First-principles data

orthorhombic PbAl7Ga8As16 in Fmm2 | DFT (r2SCAN) | modulus of rigidity 40 GPa | modulus of elasticity in tension 101 GPa
cubic Zr7N8 in Fm-3m | DFT-PBEsol | modulus of rigidity 165 GPa | modulus of elasticity in tension 403 GPa
cubic Ru2ZrSc in Fm-3m | DFT (r2SCAN) | modulus of rigidity 83 GPa | modulus of elasticity in tension 215 GPa
orthorhombic Sr5O4Te in Cmcm | DFT (r2SCAN) | modulus of rigidity 31 GPa | modulus of elasticity in tension 79 GPa
Ni3GaTe2 in P63/mmc | DFT (r2SCAN) | modulus of rigidity 23 GPa | modulus of elasticity in tension 58 GPa
cubic RuScLiTe in F-43m | DFT (r2SCAN) | modulus of rigidity 58 GPa | modulus of elasticity in tension 149 GPa
tetragonal BeGe2B2O8 in I41/acd | DFT (r2SCAN) | modulus of rigidity 172 GPa | modulus of elasticity in tension 425 GPa
GdFeSc30Te16Se32 in Fmm2 | r2SCAN+rVV10 | modulus of rigidity 31 GPa | modulus of elasticity in tension 77 GPa
tetragonal TaTi2Si2 in P4/mbm | DFT (r2SCAN) | modulus of rigidity 118 GPa | modulus of elasticity in tension 288 GPa
Ca2YAl3Hf2O12 in I41/acd | DFT (r2SCAN) | modulus of rigidity 84 GPa | modulus of elasticity in tension 213 GPa
monoclinic InCuBaS3 in Cm | r2SCAN+rVV10 | modulus of rigidity 18 GPa | modulus of elasticity in tension 47 GPa
Li3MgTaO5 in P-1 | DFT (r2SCAN) | modulus of rigidity 68 GPa | modulus of elasticity in tension 169 GPa